At the r2SCAN meta-GGA level, Al(311) (Fm-3m) (slab t = 15.6 Å, (1×1) relaxed, layer spacing at cut d = 1.20 Å, Al site 2.38 Å below top atom) shows an out-of-plane displacement Δz from the bulk site (positive outward) of -0.06 Å, a displacement parallel to the surface from the ideal bulk site of 0.01 Å, a QTAIM atomic charge of -0.05 e and a minimum Al-Al distance of 2.78 Å.

According to DFT (PBEsol), the step along [010] on the Al-terminated (100) surface of RuAl (Pm-3m) (vicinal (201), terrace width = 6.0 Å, step height = 1 layer, unreconstructed, minimum-energy edge termination (PBEsol, midpoint μ), CN_min = 6 (Al), Al excess vs bulk + terraces = 0.5 atoms/period, site: Al with CN = 6, r_cut = 3.09 Å) has a z − z_bulk (z along the outward normal of the vicinal surface) of -0.10 Å and a mean signed deviation of bond lengths from their bulk values of -2.1 %.

According to r2SCAN meta-GGA, Be(01-12) (P6_3/mmc) (slab t = 15.8 Å, (1×1) relaxed, layer spacing at cut d = 0.44 Å, Be site 1.20 Å below top atom) has an out-of-plane displacement Δz from the bulk site (positive outward) of 0.05 Å, a displacement parallel to the surface from the ideal bulk site of 0.02 Å and a minimum Be-Be distance of 2.173 Å.

At the DFT (PBEsol) level, the [1-10] step on the (110) surface of Cu (Fm-3m) (unreconstructed monatomic step, vicinal (3 3 -1) surface, terrace width 5.3 Å, Cu atom with coordination number 7 (cutoff 3.03 Å)) shows a z − z_bulk (z along the outward normal of the vicinal surface) of -0.13 Å, a mean signed deviation of bond lengths from their bulk values of -1.8 % and a centre of the occupied d band (ε_d − E_F) of -2.43 eV.

According to DFT (PBEsol), the [1-10] step on the (110) surface of WSi2 (C11b structure, unreconstructed, one layer high, from the vicinal (1 1 -1) surface with terraces 7.8 Å wide, lowest-energy edge termination in PBEsol at midway chemical potentials, whose least coordinated atom is Si with 5 neighbours, with 1 more Si atom per period than the crystal and its terraces would have, for the Si atom with 5 neighbours within 3.13 Å) has a z − z_bulk (z along the outward normal of the vicinal surface) of -0.19 Å and a mean signed deviation of bond lengths from their bulk values of -1.5 %.

At the DFT (PBEsol) level, the step along [010] on the Al-terminated (100) surface of NiAl (Pm-3m) (vicinal (301), terrace width = 8.6 Å, step height = 1 layer, unreconstructed, minimum-energy edge termination (PBEsol, midpoint μ), CN_min = 8 (Al), Al deficit vs bulk + terraces = 0.5 atoms/period, site: Ni with CN = 10, r_cut = 2.98 Å) shows a z − z_bulk (z along the outward normal of the vicinal surface) of -0.13 Å, a mean signed deviation of bond lengths from their bulk values of -2.5 % and a centre of the occupied d band (ε_d − E_F) of -2.13 eV.

According to r2SCAN meta-GGA, MgF2(110) (P4_2/mnm) (rutile phase, relaxed 1×1 slab, thickness 16.3 Å, interlayer spacing at the cut 0.69 Å, F termination on both faces, Mg at a depth of 1.39 Å from the outermost atom) has an out-of-plane displacement Δz from the bulk site (positive outward) of -0.09 Å, a displacement parallel to the surface from the ideal bulk site of 0.00 Å, a QTAIM atomic charge of 1.73 e and a minimum Mg-F distance of 1.913 Å.

According to r2SCAN meta-GGA, the (103) surface of MoSi2 (I4/mmm) (C11b structure, 16.2 Å slab, relaxed in the 1×1 cell, cut between atomic planes 2.00 Å apart, with Mo and Si outermost on both sides, for the Si atom 2.01 Å below the outermost atom) (remark: r2SCAN probably overstates the clean faces' magnetism) has an out-of-plane displacement Δz from the bulk site (positive outward) of 0.02 Å, a displacement parallel to the surface from the ideal bulk site of 0.00 Å, a QTAIM atomic charge of -0.01 e and a minimum Si-Mo distance of 2.527 Å.

At the DFT (PBEsol) level, the loosely packed step along the [11-2] direction on the (111) facet of Al3Sc (L12 structure, unreconstructed, one layer high, from the vicinal (243) surface with terraces 8.6 Å wide, second lowest-energy edge termination in PBEsol at midway chemical potentials, whose least coordinated atom is Al with 6 neighbours, with 0.33 fewer Sc atoms per period than the crystal and its terraces would have, for the Sc atom with 9 neighbours within 3.46 Å) shows a z − z_bulk (z along the outward normal of the vicinal surface) of -0.04 Å, a mean signed deviation of bond lengths from their bulk values of -0.7 % and a centre of the occupied d band (ε_d − E_F) of -1.38 eV.

According to DFT (PBEsol), a kink on the close-packed B-type step (triangular microfacet) on the (111) surface of Rh (Fm-3m) (no reconstruction, (13 15 7) vicinal surface with 7.7 Å wide terraces and a kink-kink distance of 9.3 Å, average for 7-fold coordinated Rh atoms (neighbors within 3.20 Å)) has a z − z_bulk (z along the outward normal of the vicinal surface) of -0.13 Å, a mean signed deviation of bond lengths from their bulk values of -2.0 % and a centre of the occupied d band (ε_d − E_F) of -2.38 eV.

According to DFT (PBEsol), the loosely packed step along the [11-2] direction on the (111) facet of CoSi2 (fluorite phase, average over 8-coordinate Si atoms (bond cutoff 2.76 Å) on the unreconstructed (153) vicinal surface, steps one trilayer high, 5.6 Å wide terraces capped by a full Si–Co–Si trilayer, edge termination favoured by PBEsol at midpoint chemical potentials, Si-rich by 1 atom per repeat compared with crystal and terraces, with minimum coordination 5 at Si) has a z − z_bulk (z along the outward normal of the vicinal surface) of 0.05 Å and a mean signed deviation of bond lengths from their bulk values of 0.0 %.

According to r2SCAN meta-GGA, TiSi2(111) (Fddd) (C54 structure, axes b < a < c, 18.6 Å slab, relaxed in the 1×1 cell, cut between atomic planes 0.28 Å apart, with Si outermost on both sides, for the outermost Si atom) has an out-of-plane displacement Δz from the bulk site (positive outward) of -0.31 Å, a displacement parallel to the surface from the ideal bulk site of 1.02 Å, a QTAIM atomic charge of -0.47 e and a minimum Si-Si distance of 2.354 Å.